Compound	Case	Functional	Electron affinity [eV]
(100) double perovskite UMgBa2O6 surface	Ba2O2-terminated, with MgUO4 beneath, from the bulk band edges	r2SCAN meta-GGA	2.06